crystal  case  method  remark  out-of-plane IR intensity per cell [km/mol]
Si(001)-2×1 with adsorbed H on all spectator sites  band of the rock of SiH2 bonded to Cl and Si (mixed with the motion of the slab's own bonds; one mode per cell) at the reacting site after the step SiH2Cl2(g) → SiH2Cl* + Cl* (at the two atoms of one dimer (bare Si and bare Si)), 2.4 nm² per periodic cell  DFT-PBEsol  not checked against measurements; the product may have lower forms  0.0
NH$_{2}$-functionalized (101) face of α-cristobalite SiO$_{2}$ (4.9 groups/nm²)  band of the antisymmetric Si-N stretch of NH bonded to two Si (one mode per cell) at the reacting site after the step N-H* + SiMe3(NMe2) → N-SiMe3* + HNMe2, 1.6 nm² per periodic cell  r2SCAN+rVV10  not checked against measurements; one of several forms of this termination; the product may have lower forms  130